{"formula": "ThCr2Si2-type SmCo2P2", "xc": "r2SCAN", "lightness (L*)": 75, "redness (a*)": -1, "CIE 1976 b* coordinate": 5, "C* value in CIELAB color space": 5}
{"formula": "Ta5Mn4Ru", "sg": "P4/mmm, tetragonal", "xc": "r2SCAN", "lightness (L*)": 81, "redness (a*)": -1, "CIE 1976 b* coordinate": 0.00, "C* value in CIELAB color space": 1}
{"formula": "MoCr2B4", "sg": "Immm, orthorhombic", "xc": "r2SCAN", "lightness (L*)": 79, "redness (a*)": 2, "CIE 1976 b* coordinate": 7, "C* value in CIELAB color space": 7}
{"formula": "MoNiB2", "sg": "P21/m", "xc": "r2SCAN", "lightness (L*)": 77, "redness (a*)": 2, "CIE 1976 b* coordinate": 2, "C* value in CIELAB color space": 3}
{"formula": "RhZr2Te4", "sg": "C2/m, monoclinic", "xc": "r2SCAN+rVV10", "lightness (L*)": 70, "redness (a*)": 5, "CIE 1976 b* coordinate": 5, "C* value in CIELAB color space": 7}
{"formula": "Pd2Ag3Au6", "sg": "C2/m, monoclinic", "xc": "r2SCAN", "lightness (L*)": 81, "redness (a*)": 2, "CIE 1976 b* coordinate": 7, "C* value in CIELAB color space": 8}
{"formula": "WNi9Ga2", "sg": "P4/mmm", "xc": "r2SCAN", "lightness (L*)": 83, "redness (a*)": 1, "CIE 1976 b* coordinate": 3, "C* value in CIELAB color space": 3}
{"formula": "MgZr6In", "sg": "P4/mmm", "xc": "r2SCAN", "lightness (L*)": 79, "redness (a*)": 2, "CIE 1976 b* coordinate": 4, "C* value in CIELAB color space": 4}
{"formula": "TiNb2V", "sg": "P4/mmm, tetragonal", "xc": "r2SCAN", "lightness (L*)": 78, "redness (a*)": 0.00, "CIE 1976 b* coordinate": -4, "C* value in CIELAB color space": 4}
{"formula": "ordered Hf0.2Zr0.8Co", "sg": "P4/mmm, tetragonal", "xc": "r2SCAN", "lightness (L*)": 73, "redness (a*)": 1, "CIE 1976 b* coordinate": -5, "C* value in CIELAB color space": 5}
{"formula": "YGa2Sn", "sg": "P4/mmm, tetragonal", "xc": "r2SCAN", "lightness (L*)": 88, "redness (a*)": -2, "CIE 1976 b* coordinate": 1, "C* value in CIELAB color space": 2}
{"formula": "Pd2AgAs", "sg": "Cmcm", "xc": "r2SCAN", "lightness (L*)": 78, "redness (a*)": 1, "CIE 1976 b* coordinate": 8, "C* value in CIELAB color space": 8}
{"formula": "LaPdAuGe2", "sg": "P4/nmm, tetragonal", "xc": "r2SCAN", "lightness (L*)": 76, "redness (a*)": -5, "CIE 1976 b* coordinate": 3, "C* value in CIELAB color space": 6}
{"formula": "ZrTi2Nb", "sg": "Pmma, orthorhombic", "xc": "r2SCAN", "lightness (L*)": 81, "redness (a*)": 2, "CIE 1976 b* coordinate": 4, "C* value in CIELAB color space": 5}
{"formula": "Cu11Ga", "sg": "Cmmm, orthorhombic", "xc": "r2SCAN", "lightness (L*)": 86, "redness (a*)": 4, "CIE 1976 b* coordinate": 9, "C* value in CIELAB color space": 10}
{"formula": "Zr6MoBi2", "sg": "P-62m, hexagonal", "xc": "r2SCAN", "lightness (L*)": 77, "redness (a*)": 0.00, "CIE 1976 b* coordinate": 2, "C* value in CIELAB color space": 2}
{"formula": "Pd5Au6", "sg": "Cmmm, orthorhombic", "xc": "r2SCAN", "lightness (L*)": 80, "redness (a*)": 1, "CIE 1976 b* coordinate": 5, "C* value in CIELAB color space": 5}
{"formula": "Sc7C5", "sg": "C2/m", "xc": "r2SCAN", "lightness (L*)": 70, "redness (a*)": 0.00, "CIE 1976 b* coordinate": 0.00, "C* value in CIELAB color space": 0.00}
{"formula": "Mg2AuZn", "sg": "P21/m", "xc": "r2SCAN", "lightness (L*)": 88, "redness (a*)": 1, "CIE 1976 b* coordinate": 1, "C* value in CIELAB color space": 1}
{"formula": "Hf6RhZn5", "sg": "Immm, orthorhombic", "xc": "r2SCAN", "lightness (L*)": 79, "redness (a*)": -1, "CIE 1976 b* coordinate": 2, "C* value in CIELAB color space": 2}
{"formula": "Sr2Ni3Zn2", "sg": "C2/m, monoclinic", "xc": "r2SCAN", "lightness (L*)": 79, "redness (a*)": 0.00, "CIE 1976 b* coordinate": 1, "C* value in CIELAB color space": 1}
{"formula": "Zr2SbSe6", "sg": "C2/m, monoclinic", "xc": "r2SCAN+rVV10", "lightness (L*)": 62, "redness (a*)": 1, "CIE 1976 b* coordinate": -4, "C* value in CIELAB color space": 4}
{"formula": "Zr2Bi", "sg": "Cmcm", "xc": "r2SCAN", "lightness (L*)": 75, "redness (a*)": 1, "CIE 1976 b* coordinate": 0.00, "C* value in CIELAB color space": 1}
{"formula": "Y2Si3", "sg": "Imm2, orthorhombic", "xc": "r2SCAN", "lightness (L*)": 75, "redness (a*)": 1, "CIE 1976 b* coordinate": 1, "C* value in CIELAB color space": 2}
{"formula": "YNi2In5", "sg": "Immm, orthorhombic", "xc": "r2SCAN", "lightness (L*)": 80, "redness (a*)": 2, "CIE 1976 b* coordinate": -1, "C* value in CIELAB color space": 2}
{"formula": "BaSrCa2Cu", "sg": "P4/mmm, tetragonal", "xc": "r2SCAN", "lightness (L*)": 78, "redness (a*)": 0.00, "CIE 1976 b* coordinate": 0.00, "C* value in CIELAB color space": 0.00}
{"formula": "CuAuGa", "sg": "Ama2, orthorhombic", "xc": "r2SCAN", "lightness (L*)": 83, "redness (a*)": 3, "CIE 1976 b* coordinate": 2, "C* value in CIELAB color space": 4}
{"formula": "SrPdZnGa", "sg": "R3m, rhombohedral", "xc": "r2SCAN", "lightness (L*)": 81, "redness (a*)": 6, "CIE 1976 b* coordinate": 7, "C* value in CIELAB color space": 9}
{"formula": "BaGa2Sb2", "sg": "R-3m, rhombohedral", "xc": "r2SCAN+rVV10", "lightness (L*)": 73, "redness (a*)": 1, "CIE 1976 b* coordinate": -1, "C* value in CIELAB color space": 1}
{"formula": "Mg2Rh3Ir3B4", "sg": "Pm, monoclinic", "xc": "r2SCAN", "lightness (L*)": 74, "redness (a*)": 0.00, "CIE 1976 b* coordinate": 3, "C* value in CIELAB color space": 3}
{"formula": "In (indium metal)", "sg": "R-3m, rhombohedral", "xc": "r2SCAN", "lightness (L*)": 93, "redness (a*)": -5, "CIE 1976 b* coordinate": 1, "C* value in CIELAB color space": 5}
{"formula": "ZrNiZn11", "sg": "C2/m, monoclinic", "xc": "r2SCAN", "lightness (L*)": 78, "redness (a*)": 1, "CIE 1976 b* coordinate": 0.00, "C* value in CIELAB color space": 1}